Task: estimate the TASK result for V_O near the a-Al$_2$O$_3$/a-InGaZn$_4$O$_7$ interface (site in the amorphous InGaZn$_4$O$_7$ film, 1.0 Å off interface 1, bonds to 1 aluminum, 2 gallium and 1 zinc) (remark: one site in one model; shallow levels aren't counted; a lower structure may be missing).
Answer: stable charge state at the VBM of amorphous InGaZn$_4$O$_7$ 2 e and defect charge state with the Fermi level at the conduction band edge of amorphous InGaZn$_4$O$_7$ 0.00 e